First-principles data

antipolar orthorhombic Pbca ZrO2, εxx = εyy = -1% referred to the polar phase's (101) plane, this phase's own lowest-energy orientation by r²SCAN+rVV10 -> effective coordination number of Zr 6.8, mean bond length of Zr 2.145 Å, effective coordination number of O 3.4, mean bond length of O 2.143 Å
Pca2₁ ZrO2 with an uncompensated oxygen-vacancy concentration of 1.56% of the O sublattice, coherent with the polar phase's (111) plane at +2% biaxial strain, in its own energetically preferred orientation, Zr32O63 simulation cell by r²SCAN+rVV10 -> effective coordination number of Zr 6.5, mean bond length of Zr 2.153 Å, effective coordination number of O 3.4, mean bond length of O 2.153 Å
rock-salt MgO with 1 Zr for Mg and 1 Mg vacancy in 16 formula units, lowest arrangement found, stress-free, space group I4/mmm by r²SCAN+rVV10 (remark: not checked against measurements) -> effective coordination number of Zr 6, largest displacement of Zr from its ideal site 0.00 Å, largest displacement of O from its ideal site 0.13 Å
antipolar orthorhombic (Pbca) ZrO2 with S on 3.12% of the anion sites, stress-free, Zr32O62S2 cell by r²SCAN+rVV10 -> effective coordination number of Zr 6.7, mean bond length of Zr 2.157 Å, effective coordination number of O 3.4, mean bond length of O 2.152 Å, effective coordination number of S 3.7, mean bond length of S 2.513 Å